Calculations on nitrogen at the arsenic position in AlAs (aluminum arsenide) (electrically neutral) with hybrid DFT (HSE06) yield a distance from N to Al (the 4 nearest Al) of 2.03 Å and a stretching force constant between N and Al (the 4 nearest Al) of 3.0 eV/Å².
Calculations on nitrogen at the oxygen position in α-alumina (R-3c) (neutral charge state with 1 unpaired electron) with hybrid DFT (HSE06) yield a distance from N to Al (the 2 nearest Al) of 1.89 Å, a stretching force constant between N and Al (the 2 nearest Al) of 9.6 eV/Å², a distance from N to Al (the 3rd to 4th nearest Al) of 2.02 Å and a stretching force constant between N and Al (the 3rd to 4th nearest Al) of 1.9 eV/Å².